[ωB97M-V//ωB97X-D3(BJ)] gas-phase dissociative electron attachment e⁻ + MgH(OMe) → Mg(OMe)⁻ + H (remark: not checked against measurements): Eth (thermochemical, 0 K) = 1.83 eV
[CCSD(T)//ωB97X-D3(BJ)] gas-phase DI channel e⁻ + CF₂ClBr → 2e⁻ + CF₂Cl⁺ + Br: Eth (thermochemical, 0 K) = 11.25 eV